compound, symmetry, case, method, result
hexagonal Y2Ni2GeSi, "P-6m2, #187", on the lattice of La2Ni2GeSi, r²SCAN, lowest optical phonon at the zone centre (negative if imaginary) 72.31 cm⁻¹
orthorhombic MgTe2 (magnesium ditelluride), "Pnnm, #58", -, PET-OMAD-S (machine-learned potential), lowest optical phonon at the zone centre (negative if imaginary) 14.61 cm⁻¹
Na2AuBr, Fm-3m, -, PET-MAD-S 1.6 (machine-learned potential), lowest optical phonon at the zone centre (negative if imaginary) 74.01 cm⁻¹
tetragonal Ti4AuAg intermetallic, "P4/mmm, #123", -, GGA-PBEsol, lowest optical phonon at the zone centre (negative if imaginary) 72.81 cm⁻¹
triclinic MgHgPb2As3P, "P1, #1", on the lattice of MgHgSn2As3P, r²SCAN, lowest optical phonon at the zone centre (negative if imaginary) 26.02 cm⁻¹
tetragonal BaCaMg intermetallic, "I4mm, #107", -1% biaxial strain in the (110) plane, HSE06, lowest optical phonon at the zone centre (negative if imaginary) 87.27 cm⁻¹
CsAlS2, C2/c, "+2.4% uniaxial strain along [010], other dimensions held", r²SCAN, lowest optical phonon at the zone centre (negative if imaginary) 36.72 cm⁻¹; mean electronic relative permittivity 3.196; long-wavelength refractive index (mean over directions) 1.788
beta-PbO2, P42/mnm, +0.75% uniaxial strain along [100], r²SCAN, lowest optical phonon at the zone centre (negative if imaginary) 48.05 cm⁻¹
Ti2CuAl5, P4/mmm, -, GGA-PBEsol, lowest optical phonon at the zone centre (negative if imaginary) 58.65 cm⁻¹
rhombohedral SnS2 (tin disulfide), "R-3m, #166", -0.8% biaxial strain in the (0001) plane, rVV10, lowest optical phonon at the zone centre (negative if imaginary) 24.40 cm⁻¹
orthorhombic SrSn4Se5 (strontium tin selenide), "Immm, #71", -3% uniaxial strain along [010], PET-OMAD-S (machine-learned potential), lowest optical phonon at the zone centre (negative if imaginary) 40.37 cm⁻¹
orthorhombic Zr2NbCo2 intermetallic, "Immm, #71", -, r²SCAN, lowest optical phonon at the zone centre (negative if imaginary) 120.9 cm⁻¹
trigonal CsLiSnF6 (cesium lithium tin fluoride), "P312, #149", -, GGA-PBEsol, lowest optical phonon at the zone centre (negative if imaginary) 48.22 cm⁻¹; mean electronic relative permittivity 2.029; long-wavelength refractive index (mean over directions) 1.425; birefringence (extraordinary less ordinary index) 0.001
Na3Ag3Sb2, R-3m, -, vdW-DF2, lowest optical phonon at the zone centre (negative if imaginary) 30.22 cm⁻¹
LaTiBN, P4/nmm, -, GGA-PBEsol, lowest optical phonon at the zone centre (negative if imaginary) 98.50 cm⁻¹
rhombohedral In2GaAlSb4 (indium gallium aluminum antimonide), "R3m, #160", -, GGA-PBEsol, lowest optical phonon at the zone centre (negative if imaginary) 28.75 cm⁻¹; mean lattice thermal conductivity at 300 K 10.87 W/(m K); lattice thermal conductivity across the c axis at 300 K 11.81 W/(m K); lattice thermal conductivity along the c axis at 300 K 8.981 W/(m K); mean lattice thermal conductivity at 300 K with a single isotope of each element 10.96 W/(m K)